| Crystal | Symmetry | Method | Remark | min. optical phonon freq. at Γ (imag. as negative) [cm^-1] |
|---|---|---|---|---|
| VSnSe2Te2 | P2/m, #10 | rVV10 | not the ground state | 39.54 |